First-principles data

Task: estimate the r²SCAN+rVV10 result for RuSi2 in Fm-3m.
Answer: wavenumber of the lowest-lying optical phonon at the Brillouin zone centre (negative if imaginary) 264.2 cm-1